First-principles data

* AuAs [I4/mmm], on the lattice of AuSb: WC density of states within about 0.2 eV of the Fermi level 0.410 states/eV per atom, mean Fermi velocity 8.553 10⁵ m/s
* ordered In<sub>0.5</sub>Al<sub>0.5</sub> [#11], on the lattice of InSn: HSE06 density of states within about 0.2 eV of the Fermi level 0.404 states/eV per atom, mean Fermi velocity 12.44 10⁵ m/s
* L12 Pt3Ni [Pm-3m], +2.25% shear strain between [110] and [001]: r2SCAN+SOC density of states within about 0.2 eV of the Fermi level 1.095 states/eV per atom, largest spin moment on one atom 1.019 μB, largest orbital moment on one atom, in size 0.056 μB
* ditantalum silicide [#140], +3% biaxial strain in the (001) plane, other dimensions held: PBEsol+SOC density of states within about 0.2 eV of the Fermi level 0.454 states/eV per atom
* Ge2Se3 [R-3m]: LDA density of states within about 0.2 eV of the Fermi level 0.413 states/eV per atom
* iron tetranitride [#2], -3% biaxial strain in the (001) plane, other dimensions held: r2SCAN density of states within about 0.2 eV of the Fermi level 0.185 states/eV per atom, largest spin moment on one atom 0.000 μB, energy relative to the unstrained cell 32.38 meV/atom, mean in-plane stress, positive in tension -24.92 GPa
* ScTiMn<sub>4</sub> [#216], -3% biaxial strain in the (111) plane: mBEEF (remark: doubtful) density of states within about 0.2 eV of the Fermi level 0.858 states/eV per atom, spin polarisation near the Fermi level 31.33 %, largest spin moment on one atom 2.583 μB
* Sc<sub>3</sub>ZnGa<sub>2</sub> [#123]: r2SCAN density of states within about 0.2 eV of the Fermi level 0.489 states/eV per atom, Drude plasma energy (mean over directions) 3.247 eV, Drude plasma energy (in the basal plane) 3.569 eV, Drude plasma energy (along c) 2.483 eV, resistivity times mean free path, ρλ (mean over directions) 21.06 10⁻¹⁶ Ω m², resistivity times mean free path, ρλ (in the basal plane) 17.45 10⁻¹⁶ Ω m²